First-principles data

According to binary-encounter-Bethe (BEB) theory on Hartree-Fock orbitals with an ωB97M-V threshold, gaseous AlMe2(dmae) (name: (2-dimethylaminoethoxo)dimethylaluminium) (remark: not checked against measurements) has a k<sub>ion</sub> (Maxwellian electrons, k<sub>BT</sub> = 2 eV) of 4.8e-16 m³/s, a k<sub>ion</sub> (Maxwellian electrons, k<sub>BT</sub> = 3 eV) of 3.8e-15 m³/s, a k<sub>ion</sub> (Maxwellian electrons, k<sub>BT</sub> = 5 eV) of 2.6e-14 m³/s and a k<sub>ion</sub> (Maxwellian electrons, k<sub>BT</sub> = 10 eV) of 1.4e-13 m³/s.

According to binary-encounter-Bethe (BEB) theory on Hartree-Fock orbitals with an ωB97M-V threshold, gaseous Co(MeCp)(CO)2 (name: dicarbonyl(methylcyclopentadienyl)cobalt) (remark: not checked against measurements; its ionization threshold is unsure; Hartree-Fock's electronic state may differ from DFT's) has a k<sub>ion</sub> (Maxwellian electrons, k<sub>BT</sub> = 2 eV) of 7.5e-16 m³/s, a k<sub>ion</sub> (Maxwellian electrons, k<sub>BT</sub> = 3 eV) of 4.4e-15 m³/s, a k<sub>ion</sub> (Maxwellian electrons, k<sub>BT</sub> = 5 eV) of 2.4e-14 m³/s and a k<sub>ion</sub> (Maxwellian electrons, k<sub>BT</sub> = 10 eV) of 1.2e-13 m³/s.

At the binary-encounter-Bethe (BEB) theory on Hartree-Fock orbitals with an ωB97M-V threshold level, gaseous AlCl(NHtBu) (name: (tert-butylamido)chloroaluminium) (remark: not checked against measurements) shows a k<sub>ion</sub> (Maxwellian electrons, k<sub>BT</sub> = 2 eV) of 6.1e-16 m³/s, a k<sub>ion</sub> (Maxwellian electrons, k<sub>BT</sub> = 3 eV) of 4.2e-15 m³/s, a k<sub>ion</sub> (Maxwellian electrons, k<sub>BT</sub> = 5 eV) of 2.5e-14 m³/s and a k<sub>ion</sub> (Maxwellian electrons, k<sub>BT</sub> = 10 eV) of 1.3e-13 m³/s.

At the binary-encounter-Bethe (BEB) theory on Hartree-Fock orbitals with an ωB97M-V threshold level, gaseous Ga(acac)3 (name: tris(acetylacetonato)gallium) (remark: not checked against measurements) shows a k<sub>ion</sub> (Maxwellian electrons, k<sub>BT</sub> = 2 eV) of 1.3e-15 m³/s, a k<sub>ion</sub> (Maxwellian electrons, k<sub>BT</sub> = 3 eV) of 8.7e-15 m³/s, a k<sub>ion</sub> (Maxwellian electrons, k<sub>BT</sub> = 5 eV) of 5.2e-14 m³/s and a k<sub>ion</sub> (Maxwellian electrons, k<sub>BT</sub> = 10 eV) of 2.8e-13 m³/s.